* WOI3 (#71): r²SCAN+rVV10 lowest optical phonon frequency 30 cm^-1, highest zone-centre vibrational frequency including the LO shift 663 cm^-1